First-principles data

Crystal, Case, Method, Remark, "E_seg at the most favorable segregation site, relative to a substitutional site in bulk Cu (negative if bound) [eV]"
F-doped Σ9 (221)[1-10] symmetric tilt grain boundary of fcc Cu, solute coverage of one atom per 0.77 nm², RPBE, the same calculation in r2SCAN missed its lab check, -0.62